Calculated properties

| crystal | symmetry | case | method | remark | result | expt. |
|---|---|---|---|---|---|---|
| KLiCu2Br4 | I222 | Mg substituting for Li, 1 in 4 | r²SCAN | - | unit-cell edge length a 6.842 Å; b lattice parameter 7.706 Å; lattice parameter c 8.446 Å; mean distance between the dopant and its 4 nearest neighbours 2.539 Å; volume change per atom -0.036 % | - |
| rhombohedral KNbO3 | R3m | Cs substituting for K, 1 in 9 | GGA-PBEsol | - | unit-cell edge length a 5.683 Å; lattice parameter c 6.983 Å; mean distance between the dopant and its 12 nearest neighbours 2.898 Å; volume change per atom 1.391 % | - |
| BaSrZn2 | R3m | - | r²SCAN | - | unit-cell edge length a 4.594 Å; lattice parameter c 24.40 Å | - |
| MgPt4PdSb | P4/mmm | - | r²SCAN | - | unit-cell edge length a 3.960 Å; lattice parameter c 7.541 Å | - |
| BiAlO3 | P4mm | Hg_Al, site fraction 1/8 | r²SCAN | - | unit-cell edge length a 3.642 Å; lattice parameter c 4.680 Å; mean distance between the dopant and its 5 nearest neighbours 2.245 Å; volume change per atom 5.125 % | - |
| tetragonal Pb3O4 | - | As_Pb (6-fold site), site fraction 1/12 | r²SCAN | - | unit-cell edge length a 8.804 Å; lattice parameter c 6.580 Å; mean distance between the dopant and its 6 nearest neighbours 1.867 Å; volume change per atom -2.991 % | - |
| A15 V3Pt | Pm-3n | Pb substituting for V, 1 in 24 | r²SCAN | - | unit-cell edge length a 4.820 Å; mean distance between the dopant and its 14 nearest neighbours 2.881 Å; volume change per atom 2.314 % | - |
| BaZnO2 | P3121 | - | HSE | - | unit-cell edge length a 5.887 Å; lattice parameter c 6.726 Å; crystallographic density Dx 5.791 g/cm^3; average nearest-neighbor distance ⟨dNN⟩ 2.110 Å; average distance from Ba to its 4 nearest neighbors 2.668 Å | a = 5.927 Å (hexagonal, distorted low-quartz type) |
| Sc8SiAs3Te4 | R-3m | S substituting for Te (site 1 of 2), 1 in 8 | r²SCAN | - | unit-cell edge length a 7.935 Å; lattice parameter c 19.82 Å; mean distance between the dopant and its 6 nearest neighbours 2.830 Å; volume change per atom -1.967 % | - |
| MgZn5O6 | P2 | - | r²SCAN | - | unit-cell edge length a 4.557 Å; b lattice parameter 4.568 Å; lattice parameter c 7.204 Å | - |
| Rh3Ga4 | R-3m | Au substituting for Rh (14-fold site), 1 in 12 | r²SCAN | - | unit-cell edge length a 4.217 Å; lattice parameter c 20.40 Å; mean distance between the dopant and its 14 nearest neighbours 2.794 Å; volume change per atom 1.102 % | - |
| AgInSe2 | R-3m | Mn_Ag, site fraction 1/7 | GGA-PBEsol | - | unit-cell edge length a 3.942 Å; lattice parameter c 19.28 Å; mean distance between the dopant and its 6 nearest neighbours 2.690 Å; volume change per atom -0.201 % | - |
| Tl2PdCl3Br | Amm2 | Se substituting for Br, 1 in 4 | r²SCAN | - | unit-cell edge length a 4.223 Å; b lattice parameter 10.31 Å; lattice parameter c 10.11 Å; average distance from the dopant site to its nearest neighbor 2.344 Å; volume change per atom -1.187 % | - |
| WTi2SiC4 | P3m1 | - | r²SCAN | - | unit-cell edge length a 3.241 Å; lattice parameter c 10.85 Å | - |
| BaSe3 | Cmcm | I substituting for Se (5-fold site), 1 in 24 | r²SCAN | - | unit-cell edge length a 8.304 Å; b lattice parameter 10.94 Å; lattice parameter c 6.033 Å; average distance from the dopant site to its nearest neighbor 3.479 Å; volume change per atom -0.123 % | - |
| AlB2-type MnB2 | P6/mmm | Pd substituting for Mn, 1 in 8 | r²SCAN | not the ground state | unit-cell edge length a 3.002 Å; lattice parameter c 3.162 Å; mean distance between the dopant and its 12 nearest neighbours 2.405 Å; volume change per atom 3.719 % | - |
| PtNi2Si3 | R3m | - | r²SCAN | - | unit-cell edge length a 3.706 Å; lattice parameter c 20.54 Å; crystallographic density Dx 8.090 g/cm^3; average nearest-neighbor distance ⟨dNN⟩ 2.319 Å; minimum atomic pair distance r_min 2.236 Å | - |
| Hf3TiS4Se4 | - | Cl_S (site 4 of 4) in a sheet, site fraction 1/12 | r²SCAN | - | unit-cell edge length a 3.667 Å; b lattice parameter 12.67 Å; vertical height h between the lowest and highest atoms 3.212 Å; mean distance between the dopant and its 3 nearest neighbours 2.720 Å; relative change in area per atom 0.056 % | - |
| SrZn5 | P6/mmm | - | r²SCAN | - | unit-cell edge length a 5.475 Å; lattice parameter c 4.206 Å | a = 5.549, c = 4.283 Å (D2d) |
| Ge2N2O | Cmc2_1 | Re_Ge, dopant: Re, 8.33% | HSE | - | unit-cell edge length a 9.484 Å; b lattice parameter 5.813 Å; lattice parameter c 5.140 Å; mean distance between the dopant and its 4 nearest neighbours 1.916 Å; volume change per atom 1.957 % | - |
| Ir3Co | P-6m2 | Ni_Co, site fraction 1/9 | r²SCAN | - | unit-cell edge length a 2.699 Å; lattice parameter c 8.591 Å; mean distance between the dopant and its 12 nearest neighbours 2.642 Å; volume change per atom 0.003 % | - |
| Ti4Pd | I4/mmm | - | r²SCAN | - | unit-cell edge length a 3.093 Å; lattice parameter c 17.21 Å; crystallographic density Dx 6.010 g/cm^3; average nearest-neighbor distance ⟨dNN⟩ 2.754 Å; minimum atomic pair distance r_min 2.731 Å | - |
| La8AsTe4S3 | R-3m | O_S, site fraction 1/6 | r²SCAN | - | unit-cell edge length a 8.646 Å; lattice parameter c 22.00 Å; mean distance between the dopant and its 6 nearest neighbours 2.752 Å; volume change per atom -2.003 % | - |
| PtS | P42/mmc | under +1.5% of biaxial strain in the (001) plane | GGA-PBEsol | - | unit-cell edge length a 3.522 Å; lattice parameter c 5.996 Å | unstrained PtS (tetragonal, P42/mmc): a = 3.48, c = 6.11 Å (X-ray diffraction) |